BaSr3S4 (space group Cmmm) by r2SCAN+rVV10 and r2SCAN -> strongest infrared line 170 cm-1, strongest infrared line's intensity 633 km/mol, total infrared intensity 2830 km/mol, highest polar longitudinal frequency 286 cm-1
tetragonal SrBi2O4 (space group I41) by r2SCAN meta-GGA -> strongest infrared line 216 cm-1, strongest infrared line's intensity 825 km/mol, total infrared intensity 5279 km/mol, highest polar longitudinal frequency 567 cm-1
tetragonal RbBa4Sb3O (space group I4/mcm) by r2SCAN+rVV10 and r2SCAN -> strongest infrared line 268 cm-1, strongest infrared line's intensity 1142 km/mol, total infrared intensity 2971 km/mol, highest polar longitudinal frequency 325 cm-1
natrotantite (Na2Ta4O11) by r2SCAN meta-GGA -> strongest infrared line 319 cm-1, strongest infrared line's intensity 3708 km/mol, total infrared intensity 26579 km/mol, highest polar longitudinal frequency 897 cm-1
2H-BaNiO3 (space group P63/mmc) by r2SCAN+U -> strongest infrared line 488 cm-1, strongest infrared line's intensity 1506 km/mol, total infrared intensity 2707 km/mol, highest polar longitudinal frequency 668 cm-1
orthorhombic Rb3TaS4 (space group Pnma) by r2SCAN+rVV10 and r2SCAN -> strongest infrared line 417 cm-1, strongest infrared line's intensity 398 km/mol, total infrared intensity 1426 km/mol, highest polar longitudinal frequency 450 cm-1
rhombohedral NaSmS2 (space group R-3m) by r2SCAN meta-GGA -> strongest infrared line 179 cm-1, strongest infrared line's intensity 1239 km/mol, total infrared intensity 1604 km/mol, highest polar longitudinal frequency 308 cm-1
LiSbF6 (space group R-3) by r2SCAN meta-GGA -> strongest infrared line 638 cm-1, strongest infrared line's intensity 508 km/mol, total infrared intensity 1842 km/mol, highest polar longitudinal frequency 700 cm-1
orthorhombic PbMnO(BO3) (space group Pnma) by r2SCAN+U and HSE06 -> strongest infrared line 1162 cm-1, strongest infrared line's intensity 1899 km/mol, total infrared intensity 6435 km/mol, highest polar longitudinal frequency 1342 cm-1
monoclinic BaSrCa2Te4 (space group P2/m) by r2SCAN+rVV10 and r2SCAN -> strongest infrared line 119 cm-1, strongest infrared line's intensity 371 km/mol, total infrared intensity 1671 km/mol, highest polar longitudinal frequency 212 cm-1
orthorhombic Mg14CdZnO16 (space group Pmmm) by r2SCAN meta-GGA -> strongest infrared line 352 cm-1, strongest infrared line's intensity 4938 km/mol, total infrared intensity 19365 km/mol, highest polar longitudinal frequency 709 cm-1
rhombohedral SrMg3(CO3)4 (space group R32) by r2SCAN meta-GGA -> strongest infrared line 1429 cm-1, strongest infrared line's intensity 6242 km/mol, total infrared intensity 14325 km/mol, highest polar longitudinal frequency 1627 cm-1
cubic Bi4Ge3O12 (space group I-43d) by r2SCAN meta-GGA -> strongest infrared line 727 cm-1, strongest infrared line's intensity 5245 km/mol, total infrared intensity 16997 km/mol, highest polar longitudinal frequency 812 cm-1
V2O2F3 (space group P-1) by r2SCAN+U and HSE06 -> strongest infrared line 535 cm-1, strongest infrared line's intensity 1444 km/mol, total infrared intensity 6509 km/mol, highest polar longitudinal frequency 861 cm-1
trigonal La6FeSn2S14 (space group P3) by r2SCAN and HSE06 -> strongest infrared line 164 cm-1, strongest infrared line's intensity 2321 km/mol, total infrared intensity 10846 km/mol, highest polar longitudinal frequency 403 cm-1
triclinic C10H24CdCl2N4S2 (space group P-1) by r2SCAN+rVV10 and r2SCAN -> strongest infrared line 2107 cm-1, strongest infrared line's intensity 2419 km/mol, total infrared intensity 10849 km/mol, highest polar longitudinal frequency 3368 cm-1